| Formula | Space group | System | Theory | Remark | Result |
|---|---|---|---|---|---|
| ordered PtSe1.5Te0.5 | P3m1, trigonal | 2D form, 2 layers | LDA | doubtful | workfunction 5.39 eV |
| LiH | Fm-3m | (001) surface, 4.0 Å film | PBE0@PBE | - | theoretical E_g (direct) 5.497 eV |
| AsBCsO8PZn | P1, triclinic | - | MACE-MPA-0 (machine-learned potential) | - | incompressibility 26 GPa |
| ordered CoSi0.25Ge0.75 | R3, rhombohedral | - | SevenNet-l3i5+D3(BJ) (machine-learned potential) | - | incompressibility 197 GPa |